1. Si(001)–SiO2 interface model 3, Si atom (bonded to 3 Si at 2.34 to 2.35 Å; 0.0 Å from the defect's centre; 0.7 Å into the Si from the interface) at a Si dangling bond (backed by three Si, a model of the Pb1 centre) (charge -1; 0.7 Å into the Si from the interface) in a stack: HSE06 (remark: one small model of the interface) IAO partial charge on Si in the ground state -0.39 e
2. SiO2 on the polar faces of 4H-SiC, Si atom (bonded to 3 O at 1.61 to 1.64 Å and 1 C at 1.87 Å; 3.8 Å from the defect's centre; 1.2 Å into the amorphous SiO2 from the interface at the C face (000-1) of 4H-SiC) at interstitial H (charge +1; at the interface at the C face (000-1) of 4H-SiC) in a stack: HSE06 (remark: one small model of the interface) IAO partial charge on Si in the ground state 1.68 e